| compound | symmetry | functional | reflectivity at 450 nm [%] | reflectivity at 550 nm [%] | reflectivity at 633 nm [%] | reflectivity at 650 nm [%] |
|---|---|---|---|---|---|---|
| Pd2SbTe | P-6m2 | r2SCAN meta-GGA | 62 | 65 | 70 | 70 |